DFT results

ScVTe10, sheet, +1.6% biaxial strain in its plane | PET-OMat-S (machine-learned potential) | energy relative to the unstrained structure 3.883 meV per atom | mean in-plane 2D stress (positive = tensile) 0.845 N/m
ordered Ge0.9Si0.1 [R3m, #160], uniaxial strain ε = -2% along [11-20] | MACE-MPA-0 (machine-learned potential) | energy relative to the unstrained structure 3.418 meV per atom | uniaxial stress (+ tensile, − compressive) -2.389 GPa